First-principles data

CHCHCHCHCHO(a) → CHCHCCHCHO(a) + H(a) on the Ru(0001) facet; r2SCAN+rVV10//rev-vdW-DF2 (remark: the same calculation in rev-vdW-DF2 missed its lab check); activation barrier from the adsorbed reactant: 0.21 eV
the reaction HCOOH* → HCOO* + H* on Mo(110) precovered with 5.3 Cl per nm², 1.12 nm² cell; rev-vdW-DF2 (remark: this method missed its lab check on clean surfaces' barriers; the layer rearranges into a higher form than its reference, and a lower one may exist; the barrier may be too high, as the path starts above the reactants' lowest state); activation barrier from the adsorbed reactant: 0.57 eV; reverse activation barrier from the separately adsorbed products: 1.84 eV